First-principles data

[r2SCAN] near-interface O vacancy in SiO2/4H-SiC(11-20), distance to interface 1 = 4.9 Å, in a-SiO2, Si coordination number 2 (remark: one site in one model; shallow levels aren't counted): stable charge with the Fermi level at the VBM of 4H-SiC = 2 e, stable charge with the Fermi level at the CBM of 4H-SiC = 0.00 e